First-principles data

| Compound | Space group | Case | Method | Remark | Result | experiment |
|---|---|---|---|---|---|---|
| hexagonal NbTe4W | P-6m2 | arsenic atom occupying a tellurium lattice site (next to 3 W), site fraction 1/16 | rev-vdW-DF2 | doubtful: the average over energy may be far from the value at the Fermi level itself, and can even change the other way | electronic density of states near the Fermi level (within about 0.4 eV) 0.560 states/eV per atom | - |
| GaN | - | - | PBE0@PBE | - | calculated largest energy gap near the Fermi level 3.881 eV; calculated E_gap (HOMO-LUMO) 3.881 eV | band gap 3.45 eV (hexagonal) |